Computed values

We ran r²SCAN+rVV10 on RbInBr3 [P-3] and found that its gap slope with pressure is -31.6 meV/GPa, its computed gap slope with log volume is 0.48 eV, its computed least direct gap slope with log volume is 0.32 eV and its hydrostatic bulk modulus is 15.1 GPa.
When KNa2P3O9 [P-1] is calculated with r2SCAN, the gap slope with pressure is 86.6 meV/GPa, the computed gap slope with log volume is -2.86 eV, the computed least direct gap slope with log volume is -2.95 eV and the hydrostatic bulk modulus is 33.0 GPa.
We ran r2SCAN on lanthanum oxycarbonate [C2/c] and found that its gap slope with pressure is 11.0 meV/GPa, its computed gap slope with log volume is -1.26 eV, its computed least direct gap slope with log volume is -1.26 eV and its hydrostatic bulk modulus is 115 GPa.
When CaAl2SiN4 [Pmn2_1] is calculated with r2SCAN, the gap slope with pressure is 31.0 meV/GPa, the computed gap slope with log volume is -5.52 eV, the computed least direct gap slope with log volume is -5.89 eV and the hydrostatic bulk modulus is 178 GPa.